{"formula": "SiC", "sg": "P63mc", "case": "O on Si's site at the single Shockley stacking fault (3,1) on (0001), 4H polytype, Zhdanov numbers counted towards the Si face, charge 0", "xc": "HSE06 on r2SCAN geometries (VASP)", "remark": "not checked against measurements", "segregation energy (on the site nearest the fault plane, negative if bound, from the bulk's hexagonal site) [eV]": 0.006, "segregation energy (on the lowest site near the fault, negative if bound, from the bulk's hexagonal site) [eV]": -0.011}
{"formula": "hafnium", "sg": "P6_3/mmc", "case": "Al substituting for Hf at the I2 intrinsic stacking fault on (0001)", "xc": "RPBE on r2SCAN geometries", "remark": "not checked against measurements", "segregation energy (on the site nearest the fault plane, negative if bound) [eV]": -0.209}
{"formula": "substitutional Sc at a site 4.0 Å below the Rh(110) surface", "xc": "rev-vdW-DF2", "remark": "this method missed its lab check on pure metals; reference state: run without spin, though it may be magnetic", "segregation energy (from the like site 5.2 Å deep, negative if this site is favored) [eV]": -0.12}
{"formula": "Co/Si-terminated CoSi2(110) with one Co atom 1.9 Å below the surface replaced by Mo", "case": "optimized geometry has Mo off its nominal site", "xc": "BEEF-vdW on rescaled rev-vdW-DF2 geometries", "remark": "the same calculation in rev-vdW-DF2 missed its lab check on pure metals; metastable, as the impurity lies lower away from the site; reference state: metastable, as the impurity lies lower away from the site", "segregation energy (from the like site 3.8 Å deep, negative if this site is favored) [eV]": -0.28}
{"formula": "Al-terminated NiAl(100) with one Al atom in the surface plane replaced by Pt", "xc": "BEEF-vdW on rescaled rev-vdW-DF2 geometries", "remark": "the same calculation in rev-vdW-DF2 missed its lab check on pure metals", "segregation energy (from the like site 5.7 Å deep, negative if this site is favored) [eV]": -1.62}
{"formula": "gold", "sg": "Fm-3m", "case": "iridium on a gold site at a coherent twin boundary (CTB) on (111)", "xc": "r2SCAN (VASP)", "remark": "not checked against measurements", "segregation energy (on the site nearest the fault plane, negative if bound) [eV]": 0.064, "segregation energy (on the lowest site near the fault, negative if bound) [eV]": 0.043}
{"formula": "Ni-terminated δ-Ni2Si(100) with Zr substituted for one Ni atom 0.7 Å below the surface", "case": "lattice constants ordered b < a < c", "xc": "BEEF-vdW on rescaled rev-vdW-DF2 geometries", "remark": "the same calculation in rev-vdW-DF2 missed its lab check on pure metals; reference state: a whole plane shifted sideways, so it may depend on the slab's size", "segregation energy (from the like site 3.8 Å deep, negative if this site is favored) [eV]": -0.55}
{"formula": "BAs", "sg": "F-43m", "case": "interstitial Cu at the coherent twin boundary on (111), a rotation twin, charge +1", "xc": "r2SCAN (VASP)", "remark": "not checked against measurements; uncertain by about 0.005 eV from the potential step across the fault", "segregation energy (on the lowest site in the fault, negative if bound, from the side of the polar fault on which the guest's energy is lower) [eV]": 0.004, "segregation energy (on the lowest site near the fault, negative if bound, from the side of the polar fault on which the guest's energy is lower) [eV]": -0.008}
{"formula": "Si/Ti-terminated Ti5Si3(0001) with one Si atom 2.6 Å below the surface replaced by Ru", "xc": "r2SCAN+rVV10 on rescaled rev-vdW-DF2 geometries", "remark": "the same calculation in rev-vdW-DF2 missed its lab check on pure metals; the slab may have a lower magnetic state; run without spin, though it may be magnetic; reference state: run without spin, though it may be magnetic", "segregation energy (from the like site 5.1 Å deep, negative if this site is favored) [eV]": -0.39}
{"formula": "AlN", "sg": "F-43m", "case": "interstitial Na at the intrinsic stacking fault on (111), charge +1", "xc": "r2SCAN (VASP)", "remark": "not checked against measurements; uncertain by about 0.02 eV from the potential step across the fault", "segregation energy (on the lowest site in the fault, negative if bound, from the side of the polar fault on which the guest's energy is lower) [eV]": -1.035}